Simulation summary

triclinic C₁₆H₁₀HgN₄O₂ (P1̄) by rVV10 -> conduction-band effective mass 1.03 m_e
Na2InBiI6 (R3), +1% biaxial strain in the (0001) plane, other dimensions held by PBEsol (remark: doubtful) -> conduction-band effective mass 0.54 m_e
CaNaAuGeS4 (C2), -3% biaxial strain in the (010) plane by GLLB-SC -> conduction-band effective mass 0.59 m_e
orthorhombic Au₂SiSe₃ (Cmc2₁) by HSE06 (remark: doubtful: it relaxed to a cell whose proportions differ from the given one's by over 8%) -> conduction-band effective mass 0.68 m_e
Cs2CoSeSF (Cm) by PBEsol (remark: doubtful: it relaxed to a cell whose proportions differ from the given one's by over 8%) -> conduction-band effective mass 0.80 m_e
orthorhombic Al₄ZrGeS₁₀ (Amm2), (100) plane strained biaxially by +0.5% by GLLB-SC (remark: doubtful) -> conduction-band effective mass 1.06 m_e
monoclinic diarsenic trisulfide (P2₁/m), lattice fixed to that of Sb₂S₃ by r²SCAN+D4 -> conduction-band effective mass 0.15 m_e
rhombohedral cesium rubidium mercury antimonide (Cs₂Rb₂HgSb₂) (R3̄m), (0001) plane strained biaxially by -1% by PBEsol+D3 -> conduction-band effective mass 0.27 m_e
triclinic PtS₂Cl₆ (P1̄) by HSE06+D3(BJ) (remark: doubtful) -> conduction-band effective mass 0.84 m_e
ZnMgSe2 (Pmc21) by r2SCAN -> conduction-band effective mass 0.18 m_e
monoclinic magnesium cadmium zinc sulfide (Mg₄CdZnS₆) (P2/m), P = 2 GPa by optB88-vdW -> conduction-band effective mass 0.30 m_e
monoclinic rubidium aluminum phosphide (RbAlP) (C2/m), [010] axis strained uniaxially by -0.8% by HSE06 -> conduction-band effective mass 0.45 m_e
tetragonal lithium gallium tin selenide (LiGaSnSe₄) (I4̄) by HSE06 -> conduction-band effective mass 0.26 m_e
tetragonal osmium tetraoxide (I4̄2m), P = 1 GPa by rSCAN -> conduction-band effective mass 1.86 m_e
tetragonal La₂In₂O₄I₃Br (I4mm) by optB88-vdW -> conduction-band effective mass 0.35 m_e
triclinic C₁₆H₄F₆P₂O₂ (P1̄) by r²SCAN+rVV10 -> conduction-band effective mass 3.20 m_e
orthorhombic Sb₄N₆Se (Pnnm) by TASK -> conduction-band effective mass 0.38 m_e
monoclinic Au₂Ga₂S₃Te (C2) by PBEsol+D3(BJ) -> conduction-band effective mass 0.21 m_e
monoclinic lead cadmium beryllium selenide (Pb₂Cd₂BeSe₅) (Cm) by r2SCAN -> conduction-band effective mass 0.83 m_e
monoclinic cesium aluminum sulfide (CsAlS₂) (C2/c) by PBEsol+D3(BJ) -> conduction-band effective mass 0.31 m_e
ZrTi3O8 (Pm), +1.2% uniaxial strain along [010] by r²SCAN+rVV10 (remark: doubtful) -> conduction-band effective mass 3.93 m_e
Mg2HgZnSe3S (Cm), at 3 GPa by HSE06 -> conduction-band effective mass 0.17 m_e
monoclinic zinc gallium tin nitride (ZnGa₂SnN₄) (Pm) by LDA -> conduction-band effective mass 0.11 m_e
rhombohedral Pb₃CdS₂Se₂ (R3m), (112̄0)-plane biaxial strain: -2.25%, cell clamped out of plane by vdW-DF-cx (remark: doubtful) -> conduction-band effective mass 0.15 m_e